{"formula": "gas-phase reaction CoF2 → CoF + F", "xc": "PBE0-D3(BJ)", "Co-F bond length to the leaving ligand in the reactant [Å]": 1.731, "total Mayer-Wiberg bond order to the leaving ligand": 0.52, "relaxed force constant (1/compliance constant) of the scissile bond [N/m]": 408, "Bader charge of the leaving ligand in the reactant [e]": -0.70, "electronic dissociation energy to frozen fragments [kJ/mol]": 527}